According to r²SCAN, K12WO6 in No. 147 has a smallest principal value of ħω_p of 0.15 eV, a median-to-maximum ratio of the plasma frequencies along the three principal axes of 1, a solar absorptance of a flat surface of 38 %, a visible light transmission (VLT) at 10 nm film thickness of 97 %, a LSPR quality factor −ε′/ε″ (λ = 633 nm) of 4.16 and a reflectance R at λ = 633 nm of 78 %.

According to r²SCAN, ordered Au2Ga0.4Al6.6N7 in No. 156 has a smallest principal value of ħω_p of 0.00 eV, a median-to-maximum ratio of the plasma frequencies along the three principal axes of 1, a solar absorptance of a flat surface of 61 %, a visible light transmission (VLT) at 200 nm film thickness of 10 %, a LSPR quality factor −ε′/ε″ (λ = 555 nm) of 0.00 and a reflectance R at λ = 555 nm of 9 %.

At the r²SCAN level, KTe2 in No. 71 shows a smallest principal value of ħω_p of 0.42 eV, a median-to-maximum ratio of the plasma frequencies along the three principal axes of 0.89, a solar absorptance of a flat surface of 32 %, a visible light transmission (VLT) at 10 nm film thickness of 79 %, a LSPR quality factor −ε′/ε″ (λ = 633 nm) of 10.56 and a reflectance R at λ = 633 nm of 68 %.

According to PBEsol, Tb3PS2 in No. 71 (wavelength: 555, thickness: 200) has a smallest principal value of ħω_p of 5.32 eV, a median-to-maximum ratio of the plasma frequencies along the three principal axes of 0.93, a width of the transparency window above the lowest plasmon of 0.00 eV, a reflectance R at λ = 555 nm of 12 %, a LSPR quality factor −ε′/ε″ (λ = 555 nm) of 0.00 and a lightness in CIE L*a*b* colour space of 45.

According to PBEsol, Nd3Th4N7 in No. 146 (wavelength: 633, thickness: 10) has a smallest principal value of ħω_p of 4.76 eV, a median-to-maximum ratio of the plasma frequencies along the three principal axes of 1, a width of the transparency window above the lowest plasmon of 0.00 eV, a reflectance R at λ = 633 nm of 15 %, a LSPR quality factor −ε′/ε″ (λ = 633 nm) of 0.00 and a lightness in CIE L*a*b* colour space of 41.

At the r²SCAN level, Li3CuS8 in No. 12 shows a smallest principal value of ħω_p of 1.46 eV, a median-to-maximum ratio of the plasma frequencies along the three principal axes of 0.66, a solar absorptance of a flat surface of 62 %, a visible light transmission (VLT) at 10 nm film thickness of 75 %, a LSPR quality factor −ε′/ε″ (λ = 633 nm) of 0.12 and a reflectance R at λ = 633 nm of 31 %.

At the r²SCAN level, CsCr3S3 in Fmmm shows a smallest principal value of ħω_p of 0.45 eV, a median-to-maximum ratio of the plasma frequencies along the three principal axes of 0.99, a solar absorptance of a flat surface of 70 %, a visible light transmission (VLT) at 200 nm film thickness of 3 %, a LSPR quality factor −ε′/ε″ (λ = 555 nm) of 0.00 and a reflectance R at λ = 555 nm of 20 %.

At the r²SCAN level, Cs2BaSb in No. 216 shows a smallest principal value of ħω_p of 3.34 eV, a median-to-maximum ratio of the plasma frequencies along the three principal axes of 1, a solar absorptance of a flat surface of 64 %, a visible light transmission (VLT) at 200 nm film thickness of 9 %, a LSPR quality factor −ε′/ε″ (λ = 555 nm) of 0.00 and a reflectance R at λ = 555 nm of 30 %.

At the r²SCAN level, BSb3N in P321 (wavelength: 633, thickness: 10) shows a smallest principal value of ħω_p of 0.02 eV, a median-to-maximum ratio of the plasma frequencies along the three principal axes of 1, a reflectance R at λ = 633 nm of 77 %, a LSPR quality factor −ε′/ε″ (λ = 633 nm) of 1.09, a lightness in CIE L*a*b* colour space of 89 and an a* value of -1.

According to r²SCAN+rVV10, Ba5Zr2Ti2WN10 in P4 (wavelength: 1550, thickness: 10) has a smallest principal value of ħω_p of 1.91 eV, a median-to-maximum ratio of the plasma frequencies along the three principal axes of 0.98, a reflectance R at λ = 1550 nm of 49 %, a LSPR quality factor −ε′/ε″ (λ = 1550 nm) of 1.03, a lightness in CIE L*a*b* colour space of 51 and an a* value of -3.

According to r²SCAN, rhombohedral NiF3 in No. 167 has a smallest principal value of ħω_p of 2.47 eV, a median-to-maximum ratio of the plasma frequencies along the three principal axes of 0.93, a solar absorptance of a flat surface of 68 %, a visible light transmission (VLT) at 200 nm film thickness of 6 %, a LSPR quality factor −ε′/ε″ (λ = 555 nm) of 0.00 and a reflectance R at λ = 555 nm of 10 %.

According to PBEsol, Ti4ON4 in I4/m (wavelength: 555, thickness: 200) has a smallest principal value of ħω_p of 3.46 eV, a median-to-maximum ratio of the plasma frequencies along the three principal axes of 0.55, a reflectance R at λ = 555 nm of 24 %, a LSPR quality factor −ε′/ε″ (λ = 555 nm) of 0.00, a lightness in CIE L*a*b* colour space of 57 and an a* value of 2.

According to r²SCAN, ScZr6N8 in No. 225 has a smallest principal value of ħω_p of 5.44 eV, a median-to-maximum ratio of the plasma frequencies along the three principal axes of 1, a solar absorptance of a flat surface of 47 %, a visible light transmission (VLT) at 200 nm film thickness of 6 %, a LSPR quality factor −ε′/ε″ (λ = 555 nm) of 0.00 and a reflectance R at λ = 555 nm of 12 %.

According to r²SCAN, Sr8MnGe in R3m (wavelength: 555, thickness: 10) has a smallest principal value of ħω_p of 0.73 eV, a median-to-maximum ratio of the plasma frequencies along the three principal axes of 1, a width of the transparency window above the lowest plasmon of 0.00 eV, a reflectance R at λ = 555 nm of 50 %, a LSPR quality factor −ε′/ε″ (λ = 555 nm) of 0.61 and a lightness in CIE L*a*b* colour space of 76.

According to r²SCAN, HfTaN2 in No. 166 has a smallest principal value of ħω_p of 7.47 eV, a median-to-maximum ratio of the plasma frequencies along the three principal axes of 1, a solar absorptance of a flat surface of 13 %, a visible light transmission (VLT) at 10 nm film thickness of 32 %, a LSPR quality factor −ε′/ε″ (λ = 633 nm) of 2.84 and a reflectance R at λ = 633 nm of 88 %.

At the PBEsol level, Li2PtIn in No. 216 (wavelength: 633, thickness: 10) shows a smallest principal value of ħω_p of 7.10 eV, a median-to-maximum ratio of the plasma frequencies along the three principal axes of 1, a reflectance R at λ = 633 nm of 80 %, a LSPR quality factor −ε′/ε″ (λ = 633 nm) of 2.05, a lightness in CIE L*a*b* colour space of 88 and an a* value of 0.00.

At the r²SCAN level, Pd5Te2 in C2/m shows a smallest principal value of ħω_p of 3.09 eV, a median-to-maximum ratio of the plasma frequencies along the three principal axes of 0.94 and an average interband ε2 from 800 to 2500 nm of 37.7.

According to r²SCAN, Cu12MgAl3S16 in No. 217 has a smallest principal value of ħω_p of 2.77 eV, a median-to-maximum ratio of the plasma frequencies along the three principal axes of 1, a solar absorptance of a flat surface of 48 %, a visible light transmission (VLT) at 200 nm film thickness of 8 %, a LSPR quality factor −ε′/ε″ (λ = 555 nm) of 0.00 and a reflectance R at λ = 555 nm of 5 %.

According to r²SCAN, MgZrTi2N4 in No. 123 has a smallest principal value of ħω_p of 5.45 eV, a median-to-maximum ratio of the plasma frequencies along the three principal axes of 0.95, a solar absorptance of a flat surface of 48 %, a visible light transmission (VLT) at 200 nm film thickness of 5 %, a LSPR quality factor −ε′/ε″ (λ = 555 nm) of 0.00 and a reflectance R at λ = 555 nm of 17 %.

At the r²SCAN level, CuZnS2 in No. 156 shows a smallest principal value of ħω_p of 2.75 eV, a median-to-maximum ratio of the plasma frequencies along the three principal axes of 1, a solar absorptance of a flat surface of 55 %, a visible light transmission (VLT) at 10 nm film thickness of 91 %, a LSPR quality factor −ε′/ε″ (λ = 633 nm) of 0.00 and a reflectance R at λ = 633 nm of 11 %.

According to r²SCAN+rVV10, Ba6SrBi3F8 in No. 99 has a smallest principal value of ħω_p of 0.01 eV, a median-to-maximum ratio of the plasma frequencies along the three principal axes of 1, a solar absorptance of a flat surface of 53 %, a visible light transmission (VLT) at 10 nm film thickness of 97 %, a LSPR quality factor −ε′/ε″ (λ = 633 nm) of 0.00 and a reflectance R at λ = 633 nm of 54 %.

According to r²SCAN+rVV10, Zr3Al3C5 in No. 194 (wavelength: 690, thickness: 10) has a smallest principal value of ħω_p of 0.54 eV, a median-to-maximum ratio of the plasma frequencies along the three principal axes of 1, a width of the transparency window above the lowest plasmon of 0.13 eV, a reflectance R at λ = 690 nm of 42 %, a LSPR quality factor −ε′/ε″ (λ = 690 nm) of 0.00 and a lightness in CIE L*a*b* colour space of 59.

According to r²SCAN, Li2Ca6Sc4O11 in No. 160 (wavelength: 555, thickness: 200) has a smallest principal value of ħω_p of 0.01 eV, a median-to-maximum ratio of the plasma frequencies along the three principal axes of 1, a width of the transparency window above the lowest plasmon of 0.00 eV, a reflectance R at λ = 555 nm of 6 %, a LSPR quality factor −ε′/ε″ (λ = 555 nm) of 0.00 and a lightness in CIE L*a*b* colour space of 34.

At the r²SCAN level, Zn14Ta13S15 in No. 115 (wavelength: 555, thickness: 200) shows a smallest principal value of ħω_p of 0.00 eV, a median-to-maximum ratio of the plasma frequencies along the three principal axes of 1, a reflectance R at λ = 555 nm of 30 %, a LSPR quality factor −ε′/ε″ (λ = 555 nm) of 0.00, a lightness in CIE L*a*b* colour space of 62 and an a* value of -3.

At the r²SCAN level, Cs14Rb4O7 in No. 147 (wavelength: 633, thickness: 10) shows a smallest principal value of ħω_p of 0.42 eV, a median-to-maximum ratio of the plasma frequencies along the three principal axes of 1, a width of the transparency window above the lowest plasmon of 0.00 eV, a reflectance R at λ = 633 nm of 29 %, a LSPR quality factor −ε′/ε″ (λ = 633 nm) of 0.21 and a lightness in CIE L*a*b* colour space of 50.

According to r²SCAN, Mo3O7F2 in No. 5 has a smallest principal value of ħω_p of 3.53 eV, a median-to-maximum ratio of the plasma frequencies along the three principal axes of 0.91, a solar absorptance of a flat surface of 52 %, a visible light transmission (VLT) at 200 nm film thickness of 18 %, a LSPR quality factor −ε′/ε″ (λ = 555 nm) of 0.00 and a reflectance R at λ = 555 nm of 4 %.

According to r²SCAN, RaAu in No. 63 (wavelength: 633, thickness: 10) has a smallest principal value of ħω_p of 3.58 eV, a median-to-maximum ratio of the plasma frequencies along the three principal axes of 0.83, a reflectance R at λ = 633 nm of 53 %, a LSPR quality factor −ε′/ε″ (λ = 633 nm) of 0.50, a lightness in CIE L*a*b* colour space of 73 and an a* value of 4.

According to r²SCAN, Al5SiAs4 in No. 82 has a smallest principal value of ħω_p of 2.69 eV, a median-to-maximum ratio of the plasma frequencies along the three principal axes of 0.97, a solar absorptance of a flat surface of 71 %, a visible light transmission (VLT) at 200 nm film thickness of 35 %, a LSPR quality factor −ε′/ε″ (λ = 555 nm) of 0.00 and a reflectance R at λ = 555 nm of 22 %.

At the r²SCAN+rVV10 level, ScTiN2 in P4/nmm shows a smallest principal value of ħω_p of 1.95 eV, a median-to-maximum ratio of the plasma frequencies along the three principal axes of 1, a solar absorptance of a flat surface of 47 %, a visible light transmission (VLT) at 10 nm film thickness of 68 %, a LSPR quality factor −ε′/ε″ (λ = 633 nm) of 0.00 and a reflectance R at λ = 633 nm of 21 %.

According to r²SCAN, MgPtSn in F-43m has a smallest principal value of ħω_p of 7.36 eV, a median-to-maximum ratio of the plasma frequencies along the three principal axes of 1, a solar absorptance of a flat surface of 24 %, a visible light transmission (VLT) at 10 nm film thickness of 61 %, a LSPR quality factor −ε′/ε″ (λ = 633 nm) of 3.04 and a reflectance R at λ = 633 nm of 85 %.

According to r²SCAN, LaNb3O8 in No. 38 has a smallest principal value of ħω_p of 0.15 eV, a median-to-maximum ratio of the plasma frequencies along the three principal axes of 0.62, a solar absorptance of a flat surface of 64 %, a visible light transmission (VLT) at 10 nm film thickness of 81 %, a LSPR quality factor −ε′/ε″ (λ = 633 nm) of 0.00 and a reflectance R at λ = 633 nm of 31 %.

At the r²SCAN level, K2TlW2Mo2O12 in No. 115 shows a smallest principal value of ħω_p of 4.63 eV, a median-to-maximum ratio of the plasma frequencies along the three principal axes of 1, a solar absorptance of a flat surface of 52 %, a visible light transmission (VLT) at 200 nm film thickness of 9 %, a LSPR quality factor −ε′/ε″ (λ = 555 nm) of 0.00 and a reflectance R at λ = 555 nm of 8 %.